First-principles data

compound & system & method & ΔE vs. the undeformed cell [meV/atom] & stress along the uniaxial loading direction (positive for tension) [GPa] \\
\hline
B20 CoSi & +2% uniaxial strain along [111] & DFT (LDA) & 4.144 & 6.471 \\